Li3LuBr6 [#5], neutral vacant Br site (site 2 of 3), 30-atom simulation cell, with respect to the elemental phases
functional: DFT (PBEsol)
formation energy E_f: 4.15 eV